First-principles data

WC predicts that a two-dimensional structure of CdMnBr₂Cl₂ (remark: doubtful) has a CBM effective mass of 1.06 mₑ.